Computed values

Within r2SCAN+rVV10, the reaction O-H* + Ta(NMe2)5 → O-Ta(NMe2)4* + HNMe2 (first ligand exchange) on m-ZrO$_{2}$(-111) carrying 2.3 terminal OH/nm², 2.3 bridging OH/nm² and 2.3 H$_{2}$O/nm² (1.33 nm² cell) is found to have a H-N distance at the transition state (a bond that the reaction forms) of 1.53 Å, a Ta-O distance at the transition state (a bond that the reaction forms) of 2.27 Å, a O-H distance at the transition state (a bond that the reaction breaks) of 1.07 Å, a Ta-N distance at the transition state (a bond that the reaction breaks) of 2.19 Å and a lower bound on the transition state's imaginary frequency of 83 cm-1. Within r2SCAN+rVV10, the reaction O-Ta(NMe2)4* + H2O2 → O-Ta(NMe2)3(OOH)* + HNMe2 (co-reactant's ligand exchange; following O-H* + Ta(NMe2)5 → O-Ta(NMe2)4* + HNMe2; the grafted Ta is bonded to one O of the surface) on (101) face of α-cristobalite (SiO$_{2}$) bearing 4.9 single silanols (≡Si–OH) per square nanometre (1.63 nm² cell) is found to have a H-N distance at the transition state (a bond that the reaction forms) of 1.65 Å, a Ta-O distance at the transition state (a bond that the reaction forms) of 2.48 Å, a O-H distance at the transition state (a bond that the reaction breaks) of 1.03 Å and a Ta-N distance at the transition state (a bond that the reaction breaks) of 2.13 Å.